Computed values

PrPO$_{4}$ (praseodymium phosphate) [No. 14] / DFT-r2SCAN / mean vibrational wavenumber of the Pr sublattice 140 cm-1 / mean vibrational wavenumber of the P sublattice 647 cm-1 / mean vibrational wavenumber of the O sublattice 505 cm-1
wurtz-stannite Ag$_{2}$MnSnS$_{4}$ / DFT-r2SCAN / mean vibrational wavenumber of the Ag sublattice 67 cm-1 / mean vibrational wavenumber of the Mn sublattice 156 cm-1 / mean vibrational wavenumber of the Sn sublattice 141 cm-1 / mean vibrational wavenumber of the S sublattice 241 cm-1
Cs$_{2}$NiF$_{6}$ (cesium hexafluoronickelate(IV)) [No. 225] / r²SCAN+U / mean vibrational wavenumber of the Cs sublattice 63 cm-1 / mean vibrational wavenumber of the Ni sublattice 393 cm-1 / mean vibrational wavenumber of the F sublattice 310 cm-1
stannite copper manganese tin sulfide / DFT-r2SCAN / mean vibrational wavenumber of the Cu sublattice 110 cm-1 / mean vibrational wavenumber of the Mn sublattice 159 cm-1 / mean vibrational wavenumber of the Sn sublattice 139 cm-1 / mean vibrational wavenumber of the S sublattice 259 cm-1
CdO (cadmium oxide) [No. 216] / DFT-r2SCAN / average phonon frequency ⟨ω⟩ 256 cm-1 / equivalent Debye temperature for the first phonon frequency moment 490 K / width of the widest forbidden frequency range between phonon bands 159 cm-1 / ZPE 47.5 meV atom⁻¹ / c$_{V}$(298 K) 0.331 J g⁻¹ K⁻¹ [measured: CdO (cubic, Fm-3m): Debye temperature = 415 K]
P$_{2}$S$_{7}$ [No. 2] / r²SCAN+rVV10 / mean vibrational wavenumber of the P sublattice 395 cm-1 / mean vibrational wavenumber of the S sublattice 246 cm-1
In$_{2}$O(PO$_{4}$) [No. 2] / DFT-r2SCAN / mean vibrational wavenumber of the In sublattice 152 cm-1 / mean vibrational wavenumber of the P sublattice 639 cm-1 / mean vibrational wavenumber of the O sublattice 492 cm-1
AlTe [C2/m] / r²SCAN+rVV10 / mean vibrational wavenumber of the Al sublattice 268 cm-1 / mean vibrational wavenumber of the Te sublattice 99 cm-1